Computed values

tetragonal MgMoO6Sr2, Pr atom occupying a Sr lattice site by r²SCAN with HSE06 band edges (remark: further charges may be stable; Its formation energy is below zero at every Fermi level, so either the crystal takes up this defect in bulk, or a competing phase that would limit it isn't listed; 4f levels left out) -> transition level above valence band (+1/0) 2.94 eV, transition level below conduction band (+1/0) 0.60 eV